Computed values

r2SCAN+rVV10 run on a Ga dangling bond (backed by three N) near the interface of SiO2 on GaN(1-100), 0.7 Å into the GaN from interface 2, total charge 0, reaction: Ga• + HF → Ga-F + H (remark: one path at one site in one model; an end point may not be fully relaxed; more than one step, with one saddle converged; not checked against measurements) finished: energy of the transition state relative to the neutral dangling bond alone and HF in the gas = 1.10 eV
DFT-HSE06 run on Ge dangling bond back-bonded to three Ge atoms near the SiO2/Ge(001) interface, 1.1 Å into the Ge from interface 2, total charge 0, reaction: Ge• + HF → Ge-F + H (remark: one path at one site in one model; a route with other bond changes is lower; not checked against measurements) finished: energy of the transition state relative to the neutral dangling bond alone and HF in the gas = 2.05 eV